[r²SCAN] Ga₂Nd₃Ni₆ (space group Im3̄m, no. 229): abs. cross section per particle volume (small sphere in water, 400–700 nm) = 17 μm²/μm³, abs. cross section per particle volume (small sphere in water, 700–1350 nm) = 3.5 μm²/μm³
[r2SCAN+U] CrGeO₆V (space group P4₂nm, no. 102): me* (∥ ab) = 5.7 m₀, electron effective mass along [001] = 8.0 m₀